4H-SiC, Tc_Si, 4H, defect at Si(k), charge state 0 with S = 1/2, symmetry close to C1
functional: hybrid DFT (HSE06)
net spin on all the C atoms: 0.07 electrons
net spin on all the Si atoms: 0.11 electrons
net spin on all the Tc atoms: 0.83 electrons